Computed values

At the PBE level, MoCrB<sub>8</sub> (space group #10) shows an enthalpy of formation of -0.23 eV atom⁻¹. At the r²SCAN+rVV10 level, KNaV<sub>2</sub>N<sub>4</sub> (space group #129) shows an enthalpy of formation of -0.94 eV atom⁻¹.